DFT results

| Compound | Symmetry | System | Functional | Remark | Result |
|---|---|---|---|---|---|
| tetragonal ZrHfSi2 | P4/mmm, no. 123 | - | vdW-DF-C09 | - | density of states N(E) averaged over approximately EF ± 0.2 eV 0.236 states/eV per atom; average Fermi velocity 3.854 10⁵ m/s |
| tetragonal Cu3NS4 | I-42m, no. 121 | lattice fixed to that of Cu3BS4 | DFT-PBEsol | - | density of states N(E) averaged over approximately EF ± 0.2 eV 0.337 states/eV per atom |
| orthorhombic FeWNb6 | Amm2, no. 38 | lattice fixed to that of V6WFe | DFT-r2SCAN | - | density of states N(E) averaged over approximately EF ± 0.2 eV 0.577 states/eV per atom |
| cubic AlPd3 | Pm-3m, no. 221 | - | DFT-HSE06 | - | density of states N(E) averaged over approximately EF ± 0.2 eV 0.444 states/eV per atom; average Fermi velocity 5.786 10⁵ m/s |
| HfCo2NiSi5 | P3m1 | - | WC | - | density of states N(E) averaged over approximately EF ± 0.2 eV 0.388 states/eV per atom |
| hexagonal SnTi4C2Se | P-6m2, no. 187 | pressurized to 5 GPa | rev-vdW-DF2 | - | density of states N(E) averaged over approximately EF ± 0.2 eV 0.442 states/eV per atom |
| tetragonal Sn2Ga4FeSc2 | I4/mmm, no. 139 | -0.75% isotropic strain within the (001) plane | OFR2 | doubtful | density of states N(E) averaged over approximately EF ± 0.2 eV 0.256 states/eV per atom |
| Ti2WCu6 | P6/mmm | - | DFT-PBEsol | - | density of states N(E) averaged over approximately EF ± 0.2 eV 0.362 states/eV per atom |
| hexagonal SnMn3Ge2 | P6/mmm, no. 191 | - | PBEsol+SOC | - | density of states N(E) averaged over approximately EF ± 0.2 eV 0.504 states/eV per atom; maximum site-projected spin moment 1.988 μ_B; maximum absolute site-resolved orbital moment m_orb 0.027 μ_B |
| TiPt5P | P4/mmm | +2% biaxial strain in the (001) plane | DFT-PBEsol | - | density of states N(E) averaged over approximately EF ± 0.2 eV 0.662 states/eV per atom; strain energy 11.96 meV atom⁻¹; mean in-plane stress σ∥ (positive = tensile) 6.085 GPa |
| tetragonal NbCrF6 | P4/mmm, no. 123 | ISPIN = 1 | DFT (LDA) | - | density of states N(E) averaged over approximately EF ± 0.2 eV 1.245 states/eV per atom |
| face-centered cubic Rh | - | -1% isotropic strain within the (110) plane | OFR2 | - | density of states N(E) averaged over approximately EF ± 0.2 eV 1.262 states/eV per atom; average Fermi velocity 6.267 10⁵ m/s; strain energy 5.727 meV atom⁻¹; mean in-plane stress σ∥ (positive = tensile) -6.420 GPa |